Computed values

r²SCAN run on TiBe (Pm-3m) finished: ΔE_f = -0.16 eV per atom